- Sc3Zr in #194, (0001) face, 10.1-Å-thick slab: HSE06 calculated VBM–CBM gap 0.0 eV
- Ba3Pd2Zn4 in C2/m, (110) surface, 8.3 Å film: HSE06 calculated VBM–CBM gap 0.0 eV
- ordered Pt3Ge1.5Si0.5 in #38, (010) face, 3.5-Å-thick slab: HSE06 calculated direct band gap 0.439 eV
- ZrRuCoGa in F-43m, (110) surface, 8.6 Å film: LDA (remark: doubtful: it includes the strain energy of another functional's geometry) γ_surf 2.3 J/m2
- Ti3Ta2NbRu6 in #139, neutral tantalum-on-titanium antisite defect (site 1 of 2), cell size N_atoms = 24: r2SCAN mean outward displacement of first-shell atoms from the defect site 0.023 Å, largest displacement magnitude among host-lattice atoms 0.027 Å
- SrY2O4 (strontium yttrium oxide) in #63, sodium substitutional on strontium, site fraction 1/4: PBEsol substitution energy E_sub 4.6 eV
- Sc2PdSi2 in #127: PET-OMAD-S (machine-learned potential) E_form -1.0 eV per atom
- HgSe (mercury selenide) in #59, (001) face, 6.4-Å-thick slab: PBEsol E_vac − E_CBM 4.6 eV
- ordered Nb2Te0.5S2.5 in #8: SCAN+rVV10 DOS near E_F (about ±0.4 eV) 0.506 states/eV per atom
- Y2SnC in R-3m, (11-20) surface, 3.6 Å film: r2SCAN+D3(BJ) DOS near E_F (about ±0.2 eV) 0.458 states/eV per atom
- Hf3Ag in #223: r2SCAN E_form 0.1 eV per atom
- Ba3Co4Ge4 in I-43m, neutral Co interstitial, 33-atom cell: HSE06 (remark: doubtful: a missing or small moment may come from starting with too little spin, or none) DOS near E_F (about ±0.4 eV) 0.505 states/eV per atom